beta-Si3N4, Mg_Si defect, charge 0, spin 1, about Cs symmetry, nucleus: N with 3 Si at 1.74 to 1.77 Å, 2.84 Å from the atom with the most spin, mean of 2 alike; PBEsol on HSE06 geometries; ¹⁴N isotropic hyperfine coupling constant: 2.25 MHz; axial part b of the ¹⁴N hyperfine interaction (A∥ = a_iso + 2b): 2.78 MHz; ¹⁴N nuclear quadrupole coupling constant: -1.25 MHz; Voronoi atomic spin population ρ: 0.105 electrons